First-principles data

ordered CdS0.5Se0.5 (space group P4/mmm, No. 123), (110) face, film thickness 13.8 Å by GGA-PBEsol → work function 5.1 eV
Ta (space group Im-3m), (111) surface, 9.6 Å film by GGA-PBE → work function 3.9 eV; vs experiment: work function 4 eV (bcc, single crystal, (111) face, thermionic emission)
Se1 Ti1 (space group Pnma, No. 62), (001) face, film thickness 6.3 Å by GGA-PBE → work function 4.0 eV
Al1 Ru2 Ti1 (space group P4/mmm, No. 123), (110) face, film thickness 4.3 Å by r²SCAN → work function 4.6 eV
ordered Sn0.5Ge0.5STe0.5Se0.5, two-dimensional structure by GGA-PBEsol (remark: doubtful) → work function 5.5 eV
Ir1 Mo1 (space group R-3m, No. 166), (10-10) face, film thickness 5.5 Å by GGA-PBEsol → work function 4.7 eV
FeB-type TiSi (space group Pnma, No. 62), (100) face, film thickness 12.9 Å by GGA-PBE → work function 2.9 eV
ordered W0.5Mo0.5, thin film exposing the (001) face, approximately 10 Å thick, {211} in cubic notation, with vanadium replacing the outermost tungsten by r²SCAN → work function 3.9 eV